{"formula": "Co6 Fe1 Ni5", "sg": "No. 71", "xc": "r2SCAN", "ħω_p [eV]": 6.37, "Fermi velocity vF (rms) [×10⁵ m/s]": 4.48, "λ × ρ0 [×10⁻¹⁶ Ω m²]": 8.20, "lowest plasma frequency ωp [eV]": 6.35, "ħω_p (max) [eV]": 6.38, "product of resistivity and electron mean free path along the most favourable axis [×10⁻¹⁶ Ω m²]": 7.66}
{"formula": "Au2 C1 La6 O1", "sg": "No. 14", "xc": "r2SCAN", "ħω_p [eV]": 2.37, "Fermi velocity vF (rms) [×10⁵ m/s]": 3.04, "λ × ρ0 [×10⁻¹⁶ Ω m²]": 28.5, "lowest plasma frequency ωp [eV]": 2.12, "ħω_p (max) [eV]": 2.65, "product of resistivity and electron mean free path along the most favourable axis [×10⁻¹⁶ Ω m²]": 24.0}
{"formula": "TiPt2Cu", "sg": "Pmmn", "xc": "r2SCAN", "ħω_p [eV]": 4.65, "Fermi velocity vF (rms) [×10⁵ m/s]": 5.39, "λ × ρ0 [×10⁻¹⁶ Ω m²]": 13.3, "lowest plasma frequency ωp [eV]": 3.33, "ħω_p (max) [eV]": 5.54, "product of resistivity and electron mean free path along the most favourable axis [×10⁻¹⁶ Ω m²]": 9.86}
{"formula": "Ga5 Ir1 Sr1", "sg": "No. 123", "xc": "r2SCAN", "ħω_p [eV]": 4.94, "Fermi velocity vF (rms) [×10⁵ m/s]": 7.85, "λ × ρ0 [×10⁻¹⁶ Ω m²]": 16.5, "lowest plasma frequency ωp [eV]": 4.56, "ħω_p (max) [eV]": 5.12, "product of resistivity and electron mean free path along the most favourable axis [×10⁻¹⁶ Ω m²]": 15.1}
{"formula": "Ni5 Ti3", "sg": "No. 72", "xc": "r2SCAN", "ħω_p [eV]": 2.49, "Fermi velocity vF (rms) [×10⁵ m/s]": 2.24, "λ × ρ0 [×10⁻¹⁶ Ω m²]": 19.0, "lowest plasma frequency ωp [eV]": 2.14, "ħω_p (max) [eV]": 3.00, "product of resistivity and electron mean free path along the most favourable axis [×10⁻¹⁶ Ω m²]": 12.8}
{"formula": "Rh1 Ru1 Sc1 Zr1", "sg": "No. 99", "xc": "r2SCAN", "ħω_p [eV]": 3.60, "Fermi velocity vF (rms) [×10⁵ m/s]": 5.19, "λ × ρ0 [×10⁻¹⁶ Ω m²]": 21.2, "lowest plasma frequency ωp [eV]": 3.02, "ħω_p (max) [eV]": 3.86, "product of resistivity and electron mean free path along the most favourable axis [×10⁻¹⁶ Ω m²]": 18.0}
{"formula": "Y3Mg3AgAl2", "sg": "P-62m", "xc": "r2SCAN", "ħω_p [eV]": 3.03, "Fermi velocity vF (rms) [×10⁵ m/s]": 4.52, "λ × ρ0 [×10⁻¹⁶ Ω m²]": 26.2, "lowest plasma frequency ωp [eV]": 1.88, "ħω_p (max) [eV]": 4.52, "product of resistivity and electron mean free path along the most favourable axis [×10⁻¹⁶ Ω m²]": 11.5}
{"formula": "Al1 Ca3 Ga1 Sn2", "sg": "No. 44", "xc": "r2SCAN", "ħω_p [eV]": 2.62, "Fermi velocity vF (rms) [×10⁵ m/s]": 5.30, "λ × ρ0 [×10⁻¹⁶ Ω m²]": 39.6, "lowest plasma frequency ωp [eV]": 1.25, "ħω_p (max) [eV]": 3.09, "product of resistivity and electron mean free path along the most favourable axis [×10⁻¹⁶ Ω m²]": 25.5}
{"formula": "Cu1 Mn4 Zr5", "sg": "No. 123", "xc": "r2SCAN", "ħω_p [eV]": 3.43, "Fermi velocity vF (rms) [×10⁵ m/s]": 3.30, "λ × ρ0 [×10⁻¹⁶ Ω m²]": 15.1, "lowest plasma frequency ωp [eV]": 0.78, "ħω_p (max) [eV]": 4.16, "product of resistivity and electron mean free path along the most favourable axis [×10⁻¹⁶ Ω m²]": 10.3}
{"formula": "N1 S4 Sc5", "sg": "No. 139", "xc": "r2SCAN", "ħω_p [eV]": 4.70, "Fermi velocity vF (rms) [×10⁵ m/s]": 6.00, "λ × ρ0 [×10⁻¹⁶ Ω m²]": 13.8, "lowest plasma frequency ωp [eV]": 2.80, "ħω_p (max) [eV]": 5.41, "product of resistivity and electron mean free path along the most favourable axis [×10⁻¹⁶ Ω m²]": 10.7}
{"formula": "La4SbTe2S", "sg": "P2/m", "xc": "r²SCAN+rVV10", "ħω_p [eV]": 2.83, "Fermi velocity vF (rms) [×10⁵ m/s]": 4.50, "λ × ρ0 [×10⁻¹⁶ Ω m²]": 29.1, "lowest plasma frequency ωp [eV]": 2.46, "ħω_p (max) [eV]": 3.00, "product of resistivity and electron mean free path along the most favourable axis [×10⁻¹⁶ Ω m²]": 25.8}
{"formula": "Au5 Bi1 Mn1", "sg": "No. 123", "xc": "r2SCAN", "ħω_p [eV]": 5.03, "Fermi velocity vF (rms) [×10⁵ m/s]": 7.64, "λ × ρ0 [×10⁻¹⁶ Ω m²]": 15.9, "lowest plasma frequency ωp [eV]": 4.91, "ħω_p (max) [eV]": 5.09, "product of resistivity and electron mean free path along the most favourable axis [×10⁻¹⁶ Ω m²]": 15.2}
{"formula": "As1 S2 Sc4 Si1", "sg": "No. 10", "xc": "r2SCAN", "ħω_p [eV]": 3.94, "Fermi velocity vF (rms) [×10⁵ m/s]": 6.92, "λ × ρ0 [×10⁻¹⁶ Ω m²]": 22.0, "lowest plasma frequency ωp [eV]": 3.88, "ħω_p (max) [eV]": 3.98, "product of resistivity and electron mean free path along the most favourable axis [×10⁻¹⁶ Ω m²]": 21.3}
{"formula": "BaZnGa3", "sg": "I-4m2", "xc": "r2SCAN", "ħω_p [eV]": 4.82, "Fermi velocity vF (rms) [×10⁵ m/s]": 7.78, "λ × ρ0 [×10⁻¹⁶ Ω m²]": 17.1, "lowest plasma frequency ωp [eV]": 4.21, "ħω_p (max) [eV]": 5.11, "product of resistivity and electron mean free path along the most favourable axis [×10⁻¹⁶ Ω m²]": 15.4}
{"formula": "Y2MnRu3", "sg": "R-3m", "xc": "r2SCAN", "ħω_p [eV]": 3.73, "Fermi velocity vF (rms) [×10⁵ m/s]": 3.50, "λ × ρ0 [×10⁻¹⁶ Ω m²]": 14.6, "lowest plasma frequency ωp [eV]": 2.17, "ħω_p (max) [eV]": 4.30, "product of resistivity and electron mean free path along the most favourable axis [×10⁻¹⁶ Ω m²]": 11.3}
{"formula": "S3 Te1 Ti2", "sg": "No. 6", "xc": "r²SCAN+rVV10", "ħω_p [eV]": 1.43, "Fermi velocity vF (rms) [×10⁵ m/s]": 2.66, "λ × ρ0 [×10⁻¹⁶ Ω m²]": 72.1, "lowest plasma frequency ωp [eV]": 0.52, "ħω_p (max) [eV]": 1.95, "product of resistivity and electron mean free path along the most favourable axis [×10⁻¹⁶ Ω m²]": 45.4}
{"formula": "Nb2RhCu", "sg": "P4/mmm", "xc": "r2SCAN", "ħω_p [eV]": 6.24, "Fermi velocity vF (rms) [×10⁵ m/s]": 5.71, "λ × ρ0 [×10⁻¹⁶ Ω m²]": 7.71, "lowest plasma frequency ωp [eV]": 6.16, "ħω_p (max) [eV]": 6.39, "product of resistivity and electron mean free path along the most favourable axis [×10⁻¹⁶ Ω m²]": 7.70}
{"formula": "Au3 Cu2", "sg": "No. 139", "xc": "r2SCAN", "ħω_p [eV]": 8.30, "Fermi velocity vF (rms) [×10⁵ m/s]": 12.0, "λ × ρ0 [×10⁻¹⁶ Ω m²]": 8.73, "lowest plasma frequency ωp [eV]": 7.80, "ħω_p (max) [eV]": 8.53, "product of resistivity and electron mean free path along the most favourable axis [×10⁻¹⁶ Ω m²]": 8.12}
{"formula": "NiCuZnAl", "sg": "F-43m", "xc": "r2SCAN", "ħω_p [eV]": 8.06, "Fermi velocity vF (rms) [×10⁵ m/s]": 9.77, "λ × ρ0 [×10⁻¹⁶ Ω m²]": 7.44}
{"formula": "La8CoNi2Ir", "sg": "P2/m", "xc": "r2SCAN", "ħω_p [eV]": 2.32, "Fermi velocity vF (rms) [×10⁵ m/s]": 3.00, "λ × ρ0 [×10⁻¹⁶ Ω m²]": 29.7, "lowest plasma frequency ωp [eV]": 1.95, "ħω_p (max) [eV]": 2.76, "product of resistivity and electron mean free path along the most favourable axis [×10⁻¹⁶ Ω m²]": 22.0}
{"formula": "Nb4 Sn1 Ta1", "sg": "No. 12", "xc": "r2SCAN", "ħω_p [eV]": 3.91, "Fermi velocity vF (rms) [×10⁵ m/s]": 3.25, "λ × ρ0 [×10⁻¹⁶ Ω m²]": 11.5, "lowest plasma frequency ωp [eV]": 2.95, "ħω_p (max) [eV]": 4.60, "product of resistivity and electron mean free path along the most favourable axis [×10⁻¹⁶ Ω m²]": 8.22}
{"formula": "Ag2 F8 Ru1", "sg": "No. 12", "xc": "r2SCAN", "ħω_p [eV]": 1.64, "Fermi velocity vF (rms) [×10⁵ m/s]": 4.02, "λ × ρ0 [×10⁻¹⁶ Ω m²]": 72.7, "lowest plasma frequency ωp [eV]": 0.01, "ħω_p (max) [eV]": 2.84, "product of resistivity and electron mean free path along the most favourable axis [×10⁻¹⁶ Ω m²]": 24.4}
{"formula": "Nb3 W1", "sg": "No. 225", "xc": "r2SCAN", "ħω_p [eV]": 8.55, "Fermi velocity vF (rms) [×10⁵ m/s]": 6.82, "λ × ρ0 [×10⁻¹⁶ Ω m²]": 4.94}
{"formula": "Ir3 Pd1 Sn4", "sg": "No. 10", "xc": "r2SCAN", "ħω_p [eV]": 5.87, "Fermi velocity vF (rms) [×10⁵ m/s]": 7.95, "λ × ρ0 [×10⁻¹⁶ Ω m²]": 12.2, "lowest plasma frequency ωp [eV]": 4.36, "ħω_p (max) [eV]": 6.57, "product of resistivity and electron mean free path along the most favourable axis [×10⁻¹⁶ Ω m²]": 9.74}